Simulation summary

* rhombohedral ScRh3Si7 (R-3c, no. 167), zinc incorporated on the silicon sublattice (Zn(Si)) (9-fold site), 1 in every 28 substituted: rev-vdW-DF2 (remark: doubtful: it includes the strain energy of another functional's geometry) substitution energy 0.2 eV